Calculated properties

[r2SCAN meta-GGA] low-density a-InGaZnO4 model with ρ = 5.24 g·cm⁻³, Ga atom (with a share of the trapped electrons; neighbours O at 1.90, 1.92 and 1.96 Å; nearest metal In at 2.70 Å; 2.69 Å from the defect) at interstitial H (charge -1; as a hydroxyl; nearest metals Zn at 2.4 Å, Zn at 2.4 Å, Ga at 2.7 Å, In at 3.0 Å and Zn at 3.4 Å) (remark: such values missed their lab check; a learned potential made the glass; metals trap two of the electrons, and in HSE06 such forms are almost never as stable as charge +1; includes a lasting rearrangement of the glass): C_Q(⁷¹Ga) = 17.6 MHz, η (EFG) = 0.75
[r2SCAN meta-GGA] amorphous Ga-Zn oxide (Ga:Zn = 1:2), Ga atom (bonded to 4 O; 3.03 Å from the defect) at an O vacancy (charge +2; the missing O was bonded to 4 Zn; nearest metals Zn at 2.1 Å, Zn at 2.4 Å, Zn at 2.5 Å, Zn at 2.9 Å and Ga at 3.0 Å) (remark: such values missed their lab check; a learned potential made the glass; includes a lasting rearrangement of the glass): C_Q(⁷¹Ga) = 7.9 MHz, η (EFG) = 0.84